formula & symmetry & system & functional & remark & ionization potential [eV] \\
\hline
CuB2C8N8 & - & neutral C vacancy (site 1 of 3) in a sheet, 19-atom cell & LDA & doubtful & 8.06 \\
Bi3InSb2Te9 & - & neutral Te vacancy (site 2 of 9) in a sheet, supercell of 30 atoms & HISS & - & 4.89 \\
monoclinic ClNaO2 & C2/c & (001) slab, 11.4 Å thick & HSE06 & - & 5.81 \\
monoclinic CsGaSe2 & C2/c & (001) slab, 11.3 Å thick & r²SCAN+SOC & - & 5.25 \\
rhombohedral F6PdSr & R-3m & (11-20) slab, 3.6 Å thick & HSE06 & - & 9.90 \\
AlCl3 (aluminium chloride) & - & Sn substituting for Al in a sheet, site fraction 1/8 & HISS & - & 6.44 \\
PtSe2 (platinum diselenide) & - & atomically thin sheet & PBEsol & - & 5.73 \\
orthorhombic ordered In0.5Ga0.5Sb & Pmc21 & (110) slab, 3.9 Å thick & r²SCAN & - & 5.10 \\
beta-NaFeO2-type zinc germanium nitride & - & (010) slab, 9.6 Å thick & PBEsol & - & 6.06 \\
Pb2CdS2Se & P1 & (010) surface, 4.2 Å film & r²SCAN+rVV10 & - & 5.35 \\
monoclinic Na2CN2 (disodium cyanamide) & C2/m & (010) slab, 14.8 Å thick & r²SCAN+rVV10 & - & 4.53 \\
rhombohedral ordered Ba0.5Sr0.5Se0.5Te0.5 & R3m & (11-20) slab, 11.6 Å thick & PBEsol & - & 3.96 \\
monoclinic INaO4 & C2/c & (001) slab, 8.8 Å thick & revTPSS & - & 8.34 \\
trigonal C4Hf2SiTi & P3m1 & (11-20) slab, 6.8 Å thick & r²SCAN+D3(BJ)+SOC & - & 3.60 \\
trigonal GeInTe3 & P-31m & atomically thin sheet, N = 2 layers & SG4 & - & 5.10 \\
orthorhombic ordered Cd0.25Zn0.75S & Pmn21 & (100) slab, 9.6 Å thick & LDA & - & 6.31 \\
orthorhombic RbSnCl3 (rubidium tin trichloride) & Amm2 & (010) slab, 15.2 Å thick & PBEsol & doubtful: the cells may differ in a second way, such as a distortion that only some of them made, so their differences needn't come from the stated change & 5.29 \\
InGa2BAs4 & R3m & (11-20) surface, 9.8 Å film & r²SCAN & - & 4.91 \\
K2RuBr6 & C2/m & (110) surface, 11.7 Å film & r²SCAN & - & 5.86 \\
Rb4IrO4 & C2/m & (010) surface, 6.5 Å film & HSE03 & - & 1.98 \\
tetragonal Cs2F4Hg & I4/mmm & (001) slab, 7.1 Å thick & r²SCAN & - & 5.17 \\
orthorhombic ordered In0.6Al0.4As0.8Sb0.2 & Imm2 & (010) slab, 4.3 Å thick & r²SCAN+D3(BJ) & - & 4.93 \\
rhombohedral BiGaTe2 & R-3m & (10-10) slab, 5.1 Å thick & HSE06 & - & 4.54 \\
tetragonal BaIn2Te4 & P4/nbm & (101) slab, 10.9 Å thick & r²SCAN & - & 5.40 \\
rhombohedral AlP3 & R-3m & (11-20) slab, 10.6 Å thick & HSE12 & - & 5.59 \\
orthorhombic Lu2O5Ti & Cmcm & (001) slab, 15.4 Å thick & r²SCAN & - & 4.52 \\
hexagonal ClH2Y & P6/mmm & (11-20) slab, 11.4 Å thick & LDA & - & 4.82 \\
orthorhombic MgS2TeZn2 & Imm2 & (010) slab, 10.2 Å thick & HSE12 & - & 5.74 \\
ScAgP2Se6 & - & Te substituting for Se in a sheet, 1 in 18 & TM & - & 5.64 \\
monoclinic F4HgNa2 & C2/m & (001) slab, 15.3 Å thick & r²SCAN & - & 6.92 \\
orthorhombic ordered Si0.5Ge0.5 & Pmma & (001) slab, H-capped slab of thickness 16.6 Å & SCAN+rVV10 & - & 4.73 \\
Ti2TeSe6 & C2/m & sheet, 3 layers & r²SCAN+D3(BJ) & - & 5.45 \\